First-principles data

[DFT-PBEsol] orthorhombic Rb3ReO4 in Imm2, -1.2% [001] uniaxial strain: median optical excitation energy = 6.921 eV, E_strain = 0.359 meV per atom, σ (uniaxial, tension positive) = -0.345 GPa
[r2SCAN+rVV10] orthorhombic Ge2Se3 in Pnma: V/N = 23.6 Å³ per atom
[HSE06+BSE] trigonal Na2BaMnP2O8 in P-3m1: lowest direct exciton binding energy = 0.994 eV, BSE refractive index at 589 nm = 1.665
[PET-MAD-S 1.6 (machine-learned potential)] orthorhombic Pb3GeS4 in Pmn21: formation enthalpy = -0.58 eV atom⁻¹
[DFT-HSE06] rhombohedral Y2CoCrO6 in R-3 (remark: doubtful: it includes the strain energy of another functional's geometry): formation enthalpy = -2.77 eV atom⁻¹
[AM05] Mn2NiZnC in P4/mmm, spins parallel: largest local magnetic moment (spin contribution) = 1.763 μ_B
[SevenNet-l3i5 (machine-learned potential)] rhombohedral Zn2Hg2STe3 in R3m: elastic modulus C44 = 13.36 GPa, ν_VRH = 0.334, longitudinal sound velocity vl (polycrystalline) = 3.078 km s⁻¹, transverse elastic wave velocity in the polycrystal = 1.537 km s⁻¹, Debye temperature ΘD from the average sound velocity = 164.2 K
[PBEsol+DMFT] MnTe2 in R-3m, -1.6% biaxial strain in the (0001) plane: largest local d moment surviving at long times in the paramagnet = 3.003 μ_B, highest instantaneous on-site magnetic moment of the d electrons = 3.257 μ_B